aluminum bismuth arsenide Al2BiAs (I-42d) by a search for surface states (r2SCAN+rVV10) (remark: may differ on a face or cut of like energy; a narrow gap among heavy atoms, without spin-orbit coupling) => calculated extent of unoccupied surface states into the band gap 0.38 eV, calculated intrusion of filled surface bands into the bulk gap 0.00 eV, calculated part of the energy gap Eg taken up by surface states 0.38 eV
Cu3Ge4O10(OH)2 (P-1) by r2SCAN+U+rVV10 => sliding barrier ΔE_slide 3.66 meV Å⁻², energy barrier for interlayer sliding at the more resistant gap if two exist 3.66 meV Å⁻²
ZnSeO4 (I-4) by HSE06 hybrid DFT => calculated band gap 5.27 eV
cadmium selenide CdSe2 (Pnnm) by r2SCAN+rVV10 => rigidity modulus 17 GPa, modulus of elasticity in tension 47 GPa
nickel vanadium oxide NiV3O6 (R-3), (10-14) face by r2SCAN meta-GGA => γ_surf 1.27 J/m²
sodium titanium antimonide Na8TiSb4 (Fd-3m) by r2SCANh => calculated smallest direct band-gap energy Eg,dir 1.97 eV, calculated band gap in the presence of spin-orbit coupling 1.71 eV, D_calc 3.08 g/cm³
Sr2Ru3O8 (C2/m) by r2SCAN+rVV10 => net spin moment 0.00 μ_B/atom
Sr3GeO4(O2) (Pbcn) by r2SCAN meta-GGA => net spin moment 0.00 μ_B/atom
SrCa2O3 (P-3m1) by r2SCAN meta-GGA => volume 14.8 A^3/atom
PdZnAl4As4 (I-4) by r2SCAN meta-GGA => D_calc 4.26 g/cm³, signed distance to the hull of all other phases (positive above) 251 meV per atom, crystal binding energy relative to isolated atoms 3.51 eV/atom
BaPa3N3Te (P4/nmm) by r2SCAN meta-GGA => rigidity modulus 23 GPa, modulus of elasticity in tension 63 GPa
Ru-Al compound Ru3Al2 (I4/mmm) by r2SCAN meta-GGA => D_calc 8.90 g/cm³, signed distance to the hull of all other phases (positive above) 39 meV per atom, crystal binding energy relative to isolated atoms 5.75 eV/atom, density of states at the Fermi energy 0.56 per eV per atom